WC gives the (11-20) surface of Cd2SSe in R3m (4.3 Å film) a CBM depth below vacuum of 3.95 eV.
DFT-PBEsol predicts that orthorhombic IrCo$_5$(010) in Cmmm (15.8 Å thick layer) has a mean nearest-neighbour distance of 2.457 angstrom, a film thickness (nucleus to nucleus) of 14.03 angstrom and a smallest interatomic separation of 2.421 angstrom.